Computed values

the RbKMgH4(100) surface (I4mm, no. 107) (8.1 Å thin film) was studied in sX-LDA, where its calculated smallest direct gap equals 3.044 eV.
An antimony dopant on a vanadium site in Cs2VF6 (Fm-3m, no. 225) (site fraction 1/4) was studied in r2SCAN+rVV10 (remark: doubtful: the run may have ended in a false, metastable or unconverged electronic or spin state), where its calculated widest gap near the Fermi level equals 3.779 eV and its calculated gap between filled and empty levels equals 0.000 eV.
A film, in (11-20) orientation, of AgInSe2 (thickness ≈ 9 Å, indices referred to the ordered cell, Te substituted for the outermost Se) was studied in LDA, where its electron affinity equals 4.78 eV.
the BaScAuS3(010) surface (P2_1/m, no. 11) (9.8 Å thin film) was studied in r²SCAN, where its calculated band gap equals 1.35 eV.
A sheet of LiScI4 (C2/m) (4 layers) was studied in rVV10, where its electron affinity equals 4.73 eV.
ZrTaCoSi2 (I-4m2, no. 119) was studied in PBEsol, where its lattice constant a equals 3.768 Å, its lattice constant c equals 10.93 Å, its density equals 8.288 g/cm³, its mean distance to the nearest neighbour equals 2.485 Å and its shortest distance between two atoms equals 2.300 Å.
Within PBEsol, a neutral Se vacancy (3-fold site) in Ga2Se3 (I41md) (40-atom cell) is found to have a calculated widest gap near the Fermi level of 1.430 eV and a calculated gap between filled and empty levels of 1.430 eV. Experiment gives undoped Ga2Se3 (phase not stated) a band gap of 2.0 eV.
Within PBEsol, the Hf3RhCo2(100) surface (Cmmm, no. 65) (4.5 Å thin film) is found to have a work function of 3.86 eV.